[DFT (r2SCAN)] FeNi3 in Imm2: Fe-site Vzz = -2.60 ×10²¹ V/m², quadrupole asymmetry parameter for iron = 0.18
[DFT (r2SCAN)] Ca2Pd5As2 in P4/mmm: As-site Vzz = 15.3 ×10²¹ V/m², quadrupole asymmetry parameter for arsenic = 0.00, modulus of the arsenic nuclear quadrupole coupling e²Qq/h = 115 MHz, position of the highest-frequency peak in the arsenic NQR spectrum = 57.5 MHz
[DFT (r2SCAN)] Cs3AlGe2O7 in C2/c: Al-site Vzz = 0.146 ×10²¹ V/m², quadrupole asymmetry parameter for aluminum = 0.20, modulus of the aluminum nuclear quadrupole coupling e²Qq/h = 0.518 MHz, position of the highest-frequency peak in the aluminum NQR spectrum = 0.154 MHz, Ge-site Vzz = -9.03 ×10²¹ V/m², quadrupole asymmetry parameter for germanium = 0.54
[r2SCAN+U] RbLaMnWO6 in P21: Rb-site Vzz = 1.89 ×10²¹ V/m², quadrupole asymmetry parameter for rubidium = 0.78, modulus of the rubidium nuclear quadrupole coupling e²Qq/h = 6.11 MHz, position of the highest-frequency peak in the rubidium NQR spectrum = 3.35 MHz, La-site Vzz = -9.64 ×10²¹ V/m², quadrupole asymmetry parameter for lanthanum = 0.35
[DFT (r2SCAN)] Co8RuSe8 in Fm-3m: Co-site Vzz = 0.97 ×10²¹ V/m², quadrupole asymmetry parameter for cobalt = 0.64, modulus of the cobalt nuclear quadrupole coupling e²Qq/h = 9.84 MHz, position of the highest-frequency peak in the cobalt NQR spectrum = 2.02 MHz, Ru-site Vzz = -1.05 ×10²¹ V/m², quadrupole asymmetry parameter for ruthenium = 0.00
[DFT (r2SCAN)] ZnGaAl2 in P63/mmc: Zn-site Vzz = -2.61 ×10²¹ V/m², quadrupole asymmetry parameter for zinc = 0.00, modulus of the zinc nuclear quadrupole coupling e²Qq/h = 7.71 MHz, position of the highest-frequency peak in the zinc NQR spectrum = 2.31 MHz, Ga-site Vzz = -3.62 ×10²¹ V/m², quadrupole asymmetry parameter for gallium = 0.00
[DFT (r2SCAN)] Sr4Mg3F14 in P-62m: Mg-site Vzz = 2.01 ×10²¹ V/m², quadrupole asymmetry parameter for magnesium = 0.28, modulus of the magnesium nuclear quadrupole coupling e²Qq/h = 9.66 MHz, position of the highest-frequency peak in the magnesium NQR spectrum = 2.85 MHz
[DFT (r2SCAN)] LiYb(CO3)2 in C2/c: Li-site Vzz = -0.158 ×10²¹ V/m², quadrupole asymmetry parameter for lithium = 0.39, modulus of the lithium nuclear quadrupole coupling e²Qq/h = 0.153 MHz, position of the highest-frequency peak in the lithium NQR spectrum = 0.078 MHz, C-site Vzz = 3.05 ×10²¹ V/m², quadrupole asymmetry parameter for carbon = 0.07
[DFT (r2SCAN)] FeRhAs in P21/m: Fe-site Vzz = -3.43 ×10²¹ V/m², quadrupole asymmetry parameter for iron = 0.82, Rh-site Vzz = -2.20 ×10²¹ V/m², quadrupole asymmetry parameter for rhodium = 0.42, As-site Vzz = -5.88 ×10²¹ V/m², quadrupole asymmetry parameter for arsenic = 0.28
[r2SCAN+rVV10] SrLa2InN in P4/mmm: Sr-site Vzz = -10.7 ×10²¹ V/m², quadrupole asymmetry parameter for strontium = 0.00, modulus of the strontium nuclear quadrupole coupling e²Qq/h = 79.0 MHz, position of the highest-frequency peak in the strontium NQR spectrum = 13.2 MHz, La-site Vzz = -26.9 ×10²¹ V/m², quadrupole asymmetry parameter for lanthanum = 0.11
[r2SCAN+rVV10] SrZr4Te8 in C2/m: Sr-site Vzz = -5.10 ×10²¹ V/m², quadrupole asymmetry parameter for strontium = 0.11, modulus of the strontium nuclear quadrupole coupling e²Qq/h = 37.6 MHz, position of the highest-frequency peak in the strontium NQR spectrum = 6.26 MHz
[r2SCAN+U] Cu3MgCo4O12 in Im-3: Cu-site Vzz = -12.3 ×10²¹ V/m², quadrupole asymmetry parameter for copper = 0.28, modulus of the copper nuclear quadrupole coupling e²Qq/h = 65.2 MHz, position of the highest-frequency peak in the copper NQR spectrum = 33.0 MHz, Mg-site Vzz = 0.06 ×10²¹ V/m², quadrupole asymmetry parameter for magnesium = 0.10